Measurements on CaSi2 (R-3m) find a formation enthalpy of -151 kJ/mol. According to PET-OMat-S (machine-learned potential), CaSi2 in P4132 has a formation energy of -0.31 eV atom⁻¹.

At the DFT-r2SCAN level, VCr2AlO6 in R3, no. 146 (remark: not the ground state; doubtful: it includes the strain energy of another functional's geometry) shows a formation energy of -2.67 eV atom⁻¹.